O2-type LCO
functional: r2SCAN+U, with faces that PET-OMat relaxed and DFT didn't
E_form (5 nm NP, MLFF-only slab relaxation): -1.606 eV atom⁻¹

SrPtSb-type BaPtAs
functional: r2SCAN, with faces that PET-OMat relaxed and DFT didn't
E_form (5 nm NP, MLFF-only slab relaxation): -1.035 eV atom⁻¹